## Al4 As4 Cd1 Se1 in R3m, point defect Al$_{\mathrm{Cd}}$, growth conditions most conducive to defect formation
r²SCAN with HSE06 band edges results
formation energy at the VBM for charge state +1: -1.05 eV
formation energy at the VBM for charge state 0: 1.14 eV
formation energy at the VBM for charge state -1: 3.48 eV

## Ag1 Cd1 Cu1 Se4 Si1 in I$\bar{4}$, point defect Li$_{\mathrm{Cd}}$, growth conditions most conducive to defect formation
r²SCAN with HSE06 band edges results
formation energy at the VBM for charge state 0: 0.78 eV
formation energy at the VBM for charge state -1: 0.85 eV

## Bi2O3 in P21/c, Zr on Bi's site, site 4e at 0.07 0.13 0.16, in the growth that favours it most
r²SCAN with HSE06 band edges results
formation energy at the VBM for charge state +1: -0.92 eV
formation energy at the VBM for charge state -1: 4.80 eV

## α-quartz-type GaAsO$_{4}$, point defect Cl$_{\mathrm{O}}$, 6c site at fractional coordinates (0.1, 0.7, 0.79), growth optimized for forming this defect
r²SCAN with HSE06 band edges results
formation energy at the VBM for charge state +1: -1.57 eV
formation energy at the VBM for charge state 0: 2.59 eV
formation energy at the VBM for charge state -1: 6.50 eV

## MgHg2S3 in Cmc21, interstitial S, in the growth that favours it most
r²SCAN+rVV10 with HSE06 band edges results
remark: further charges may be stable
formation energy at the VBM for charge state +4: -0.41 eV
formation energy at the VBM for charge state +3: -0.36 eV
formation energy at the VBM for charge state +2: -0.26 eV
formation energy at the VBM for charge state +1: 0.48 eV
formation energy at the VBM for charge state 0: 1.08 eV
formation energy at the VBM for charge state -1: 3.62 eV

## arsenopyrite-type RhP$_{2}$ in P2$_{1}$/c, point defect N$_{\mathrm{P}}$, Wyckoff site 4e at 0.17, 0.12, 0.81, growth conditions giving the lowest defect formation energy
r²SCAN with HSE06 band edges results
formation energy at the VBM for charge state 0: 2.69 eV
formation energy at the VBM for charge state -1: 3.59 eV
formation energy at the VBM for charge state -2: 4.57 eV

## O7 Si2 Y2 in P2$_{1}$/m, point defect Al$_{\mathrm{Si}}$, Wyckoff site 2e at 0.15, 0.25, 0.57, growth conditions giving the lowest defect formation energy
r²SCAN with HSE06 band edges results
remark: further charges may be stable
formation energy at the VBM for charge state +1: 2.67 eV
formation energy at the VBM for charge state 0: 2.02 eV
formation energy at the VBM for charge state -1: 3.64 eV

## spinel Y$_{2}$MgS$_{4}$, point defect S$_{\mathrm{i}}$, growth conditions most conducive to defect formation
r²SCAN with HSE06 band edges results
formation energy at the VBM for charge state +2: 0.09 eV
formation energy at the VBM for charge state +1: 0.45 eV
formation energy at the VBM for charge state 0: 1.18 eV
formation energy at the VBM for charge state -2: 6.67 eV